According to PBEsol ΔSCF on r2SCAN+rVV10 geometries, an N atom (in C9H17N2Zr; bonded to 2 C and Zr; accepting an H bond from N; one of 2 alike) of the adsorbed product of the step N-H* + ZrCp(NMe2)3 → N-Zr(C5H5)(NMe2)2* + HNMe2 on β-Si3N4(0001) termination carrying 6.0 NH2 + 6.0 NH per nm² (surface coverage 0.67 nm⁻²) (remark: not checked against measurements; the product may have lower forms) has a shift in N 1s binding energy from that of N bonded to 2 C and Zr in tris(dimethylamido)cyclopentadienylzirconium vapour of -1.09 eV.
According to PBEsol ΔSCF on r2SCAN+rVV10 geometries, an N atom (in H3N2Ru; bonded to H, N and Ru; accepting an H bond from O) of the adsorbed product of the step O-Ru(C5H5)* + N2H4 → O-Ru(NHNH2)* + CpH (earlier: RuCp2 binds at O-H and loses Cp as CpH) on α-cristobalite SiO2(101) surface with 4.9 single silanol groups per nm² (surface coverage 0.61 nm⁻²) (remark: not checked against measurements; the product may have lower forms) has a ΔBE(N 1s) vs. N bonded to 2 H and N in N2H4(g) of -0.54 eV.